| crystal | space group | case | theory | remark | result | experiment |
|---|---|---|---|---|---|---|
| tetragonal HfO2 | - | (001) biaxial strain, ε = -1% | HSE06@PBE | - | calculated smallest valence-to-conduction band gap at the same k-point 6.591 eV | unstrained HfO2 (phase not stated): smallest direct gap = 5.9 eV |
| TaS2 | - | ultrathin sheet | r²SCAN | - | mean density of states in a window of roughly ±0.2 eV centred on E_F 0.731 states/eV per atom; in-plane ⟨Y_2D⟩ 112.8 N/m | - |
| TaO2 | P63/mmc, #194 | - | r2SCAN+D3(BJ)-ATM | - | mean density of states in a window of roughly ±0.2 eV centred on E_F 0.850 states/eV per atom | - |
| CrWO6 | P4mm, #99 | - | r²SCAN | doubtful: it includes the strain energy of another functional's geometry | E_form -1.77 eV/atom | - |
| HfSi4C5 | R3m, #160 | - | PET-OMat-S (machine-learned potential) | - | E_form -0.13 eV/atom | - |
| TaSiCSn | Cm, #8 | under 0.5 GPa pressure | PET-OMAD-S (machine-learned potential) | - | average volume per atom 16.3 A^3/atom | - |
| AlInAsSb | Pmm2, #25 | +1.5% biaxial (100) strain at constant perpendicular cell length | GGA-PBE | - | calculated band gap 0.00 eV | - |
| CuInO | Cmme, #67 | - | r²SCAN | doubtful: the average over energy may be far from the value at the Fermi level itself, and can even change the other way | mean density of states in a window of roughly ±0.4 eV centred on E_F 0.147 states/eV per atom | - |
| Ti2CoMnO6 | R3, #146 | - | GGA-PBEsol | not the ground state | E_form -2.32 eV/atom | - |
| Y2O3 | P21/m, #11 | - | PBE0@PBE | - | calculated smallest valence-to-conduction band gap at the same k-point 5.286 eV | Y2O3 (Ia-3): band gap = 5.6 eV (approximate value) |
| CoPtLu2C2 | Pmmm, #47 | - | MACE-MPA-0 (machine-learned potential) | - | lowest optical phonon frequency at Γ (imaginary shown as negative) -31.90 cm^-1 | - |
| Al2Ga2InSb5 | Imm2, #44 | under 2 GPa pressure | MACE-MPA-0 (machine-learned potential) | - | average volume per atom 29.8 A^3/atom | - |